DFT results

| formula | functional | remark | activation barrier with respect to the separately adsorbed reactants [eV] |
|---|---|---|---|
| CH₂C(C)CH₂ + O → CH₂C(C)CH + OH reaction with all species adsorbed on Ru(101̄1) | r2SCAN+rVV10//rev-vdW-DF2 | the same calculation in rev-vdW-DF2 missed its lab check | 1.66 |
| Mo(321) surface reaction step N(CH₃)₂(s) + NH₃(s) → HN(CH₃)₂(s) + NH₂(s), with (s) denoting an adsorbed surface species | RPBE//rev-vdW-DF2 | - | 0.99 |